| Compound | System | Theory | Remark | Result |
|---|---|---|---|---|
| the reaction cyclo[C(CC)CHCHCHCH]* → cyclo[C(CC)CCHCHCH]* + H* on Al/Ru-terminated RuAl(110) | - | rev-vdW-DF2 | this method missed its lab check | activation barrier from the adsorbed reactant 0.57 eV |
| the reaction SiHCl3* → SiHCl2* + Cl* on Si-terminated tetragonal MoSi2(112) precovered with 3.6 (Cp) per nm² | 1.65 nm² cell | r²SCAN+rVV10//rev-vdW-DF2 | the same calculation in rev-vdW-DF2 missed its lab check on clean surfaces' barriers; the barrier may be too high, as the path starts above the reactants' lowest state; the layer rearranges into a higher form than its reference, and a lower one may exist; the search may have missed a lower arrangement of the layer; DFT didn't follow the whole path | activation barrier from the adsorbed reactant 1.88 eV; energy of the transition state relative to the gas-phase reactant 1.52 eV |
| the reaction HCOOH* → HCO* + OH* on Mo(110) precovered with 4.5 N(CH3)2 per nm² | 1.12 nm² cell | RPBE//rev-vdW-DF2 | the layer rearranges into a higher form than its reference, and a lower one may exist; the reactant is unbound in this method, so this means little | activation barrier from the adsorbed reactant 0.70 eV |
| splitting of surface-bound Ni(CH3N(CH2)CH2CH2N(CH3)CH3)Cl2 into NiCl2 and CH3N(CH2)CH2CH2N(CH3)CH3 adsorbates on the aluminum/nickel-terminated (110) face of NiAl | - | rev-vdW-DF2 | this method missed its lab check | activation barrier from the adsorbed reactant 0.47 eV |
| SiH2Cl2* dissociation to SiH2Cl* + Cl* on the (10-12) face of Si-terminated NbSi2 carrying 7.8 CH3O per nm² | lateral cell area: 1.53 nm² | rev-vdW-DF2 | this method missed its lab check on clean surfaces' barriers; the surface itself rearranges; an adsorbed state may be short-lived; it may split as it lands; the layer rearranges into a higher form than its reference, and a lower one may exist; only an estimate, as no saddle converged; further bonds break past the saddle | activation barrier from the adsorbed reactant 1.50 eV |
| CH3CH(CH2)CH3* dissociation to CH3C(CH2)CH3* + H* on the (110) face of Al-terminated D0₂₃ (ZrAl3-type) ZrAl3 | - | rev-vdW-DF2 | this method missed its lab check | activation barrier from the adsorbed reactant 0.92 eV |
| reaction TaH(NH2)Cp2* → Ta(NH2)Cp2* + H* on N-terminated ε-TaN(10-11) | - | RPBE//rev-vdW-DF2 | an adsorbate's ring lies on the surface, and has nearly left its metal | activation barrier from the adsorbed reactant 0.27 eV |
| dissociation SiHCl3* → SiCl3* + H* on the mixed Ru/Si-terminated RuSi(110) surface (CsCl structure) precovered with 3.1 PF3 per nm² | lateral cell area: 0.97 nm² | r²SCAN+rVV10//rev-vdW-DF2 | the same calculation in rev-vdW-DF2 missed its lab check on clean surfaces' barriers | activation barrier from the adsorbed reactant 0.17 eV; energy of the transition state relative to the gas-phase reactant -0.34 eV |
| the reaction SiH3SiH2SiH2* → SiH2SiH2* + SiH3* on Sc/Si-terminated ScSi(010) (axes c < a < b) | - | optB88-vdW//rev-vdW-DF2 | the same calculation in rev-vdW-DF2 missed its lab check; an adsorbate has partly split | activation barrier from the adsorbed reactant 0.43 eV |
| Si3H8(a) → SiH3SiH2SiH2(a) + H(a) on Si-terminated NiSi2(111) predosed to a coverage of 8.7 Cl atoms/nm² | lateral cell area: 1.15 nm² | optB88-vdW//rev-vdW-DF2 | the same calculation in rev-vdW-DF2 missed its lab check on clean surfaces' barriers; the surface itself rearranges; the layer rearranges into a higher form than its reference, and a lower one may exist | activation barrier from the adsorbed reactant 1.70 eV; reverse activation barrier from the separately adsorbed products 0.90 eV; energy of the transition state relative to the gas-phase reactant 1.18 eV; energy of the transition state less that on the clean surface, both relative to the gas 1.00 eV |
| reaction Rh(C2H4)2(Cp)* → Rh(C2H4)2* + (Cp)* on Rh(111) precovered with 1.9 (Cp) per nm² | lateral cell area: 1.57 nm² | rev-vdW-DF2 | this method missed its lab check on clean surfaces' barriers; only an estimate, as no saddle converged | activation barrier from the adsorbed reactant 0.80 eV |
| reaction HfH(NH2)CpCl2* → HfH(NH2)CpCl* + Cl* on Hf/N-terminated HfN(100) | - | r²SCAN+rVV10//rev-vdW-DF2 | the same calculation in rev-vdW-DF2 missed its lab check | activation barrier from the adsorbed reactant 0.28 eV |